Calculated properties

According to r²SCAN on HSE06 geometries, Lu on Hf's site next to Ta on Hf's site in monoclinic HfO2 [P21/c] (charge +1, spin 1/2, about C1 symmetry, nucleus: Lu with 7 O at 2.15 to 2.33 Å, part of the defect, 2.33 Å from the atom with the most spin) (remark: the isotropic part lacks core polarization) has an A_iso(¹⁷⁵Lu) of -14.8 MHz and an anisotropic ¹⁷⁵Lu hyperfine constant b (A∥ = a + 2b) of 0.48 MHz.